Simulation summary

compound & space group & system & method & mean density of states in a window of roughly ±0.4 eV centred on E_F [states/eV per atom] \\
\hline
Al2Cu4ScTi & Fddd, orthorhombic & Lu-on-Sc substitution, on 1 of 4 sublattice sites & GGA-PBEsol & 0.330 \\